At the SOGGA level, a thin film exposing the (001) face of MoV (≈12-Å-thick layer, film plane {100} in the underlying cubic frame) shows a WF of 4.06 eV.

At the SG4 level, Ag<sub>2</sub>AsSe<sub>3</sub>(010) (Imm2, no. 44) (film thickness 6.0 Å) (remark: doubtful) shows a WF of 5.14 eV.